## (1 1 0)-oriented NaCl-type lithium iodide surface, 8.5 Å thick layer
PBE results
calculated direct band gap: 3.796 eV
measured: bulk LiI (Fm-3m): band gap 5.9 eV